First-principles data

rhombohedral EuTa4C3N2 (space group R-3m); DFT-r2SCAN; formation energy: -0.96 eV/atom
orthorhombic Ca2HgAs2 (space group Cmc21); DFT-HSE06; formation energy: -0.96 eV/atom
orthorhombic BaSrI4 (space group Imma); r²SCAN+rVV10; formation energy: -1.94 eV/atom
NaBaGa2Sn2 (space group P63/mmc), no spin; DFT-r2SCAN; formation energy: -0.42 eV/atom
orthorhombic LiScSe2 (space group Cmme); r²SCAN+rVV10; formation energy: -1.80 eV/atom
tetragonal Ca3MgSe4 (space group P4/mmm); r²SCAN+rVV10; formation energy: -2.09 eV/atom
rhombohedral Th2Fe17 (space group R-3m); DFT-r2SCAN; formation energy: 0.01 eV/atom
orthorhombic NiCoCl4 (space group Imma); r²SCAN+U; formation energy: -1.05 eV/atom
orthorhombic Li2TeO4 (space group Imma); DFT-PBE; formation energy: -1.48 eV/atom
tetragonal CaCuN (space group P42/mmc); DFT-r2SCAN; formation energy: -0.66 eV/atom
orthorhombic Ca2ThMn4Si4 (space group Immm); DFT-r2SCAN; formation energy: -0.50 eV/atom
orthorhombic RbInH2 (space group Pnma); DFT-r2SCAN; formation energy: -0.24 eV/atom
rhombohedral Zn2Ga3F13 (space group R-3m); DFT-PBE; formation energy: -2.46 eV/atom
orthorhombic CdCr2SeS3 (space group Imm2); DFT-r2SCAN; formation energy: -0.96 eV/atom
monoclinic LuSBr (space group P21/c); DFT-r2SCAN; formation energy: -2.16 eV/atom
Rb2MoO4 (space group C2/m); DFT-PBE; formation energy: -2.13 eV/atom; vs observed: formation enthalpy -1493.7 kJ/mol
tetragonal Co2Ge3Se4S4 (space group I-4); DFT-r2SCAN; formation energy: -0.34 eV/atom
rhombohedral Ag3SCl (space group R3); r²SCAN+rVV10; formation energy: -0.31 eV/atom
Bi2NiGaO6 (space group P4mm); r²SCAN+U; formation energy: -1.38 eV/atom
rhombohedral Mn3(PO4)2 (space group R-3m); r²SCAN+U; formation energy: -2.34 eV/atom; vs observed: Mn3(PO4)2 (amorphous): formation enthalpy -737.5 kcal/mol (amorphous or colloidal precipitate)
trigonal GeSbTe (space group P3m1); r²SCAN+D4; formation energy: -0.02 eV/atom
Ca3Au4 (space group R-3); DFT-r2SCAN; formation energy: -0.82 eV/atom
tetragonal SrRu2As2 (space group I4/mmm); DFT-PBEsol; formation energy: -0.67 eV/atom
triclinic LiCaC2N (space group P1); DFT-PBEsol; formation energy: -0.38 eV/atom
monoclinic NaFeMo2O8 (space group C2/c); r²SCAN+U; formation energy: -1.95 eV/atom
rock salt MnN (space group Fm-3m); DFT-PBE; formation energy: -0.21 eV/atom
Li2AgSb (space group F-43m); r²SCAN+rVV10; formation energy: -0.49 eV/atom
monoclinic NaLa2IrO6 (space group P21/c); DFT-r2SCAN; formation energy: -2.53 eV/atom
rhombohedral LiBi3O6 (space group R3); r²SCAN+D4; formation energy: -1.26 eV/atom
monoclinic Cu2NiO4 (space group C2/c); r²SCAN+U; formation energy: -0.78 eV/atom
SbAsO3 (space group P213); DFT-PBE; formation energy: -1.21 eV/atom
tetragonal AlOCl (space group I4/m); DFT-r2SCAN; formation energy: -2.55 eV/atom; vs observed: AlOCl (orthorhombic): formation enthalpy -793.3 kJ/mol, or -2.741 eV/atom (298 K)